- C16H28CuN2O2 in C2/c: r2SCAN+D3(BJ) (remark: doubtful: the cells may be in different spin or electronic states, so their differences needn't come from the stated change) theoretical band gap 1.3 eV
- GaNiPtTi in #216: DFT-PBEsol formation energy -0.7 eV per atom
- Cu5Zn4In in P4/mmm, +1.6% uniaxial strain along [110], other dimensions held: DFT (LDA) density of states within about 0.2 eV of the Fermi level 0.230 states/eV per atom
- Zn2BaRb2S4 in #12: DFT (LDA) theoretical band gap 1.8 eV